{"compound": "Al1 P1 S1 Sn1", "space_group": "P3m1, #156", "method": "r2SCAN+D3(BJ)", "remark": "without LO-TO splitting", "top optical phonon [cm-1]": 392}